Simulation summary

Within HSE, wurtzite-derived BeSiN2 is found to have a calculated maximum gap around the Fermi energy of 6.518 eV and a calculated gap between the highest occupied and lowest unoccupied levels of 6.518 eV.
The (110) surface of La8Ag2Al (C2/m) (4.9 Å film) was studied in r²SCAN, where its workfunction equals 2.83 eV.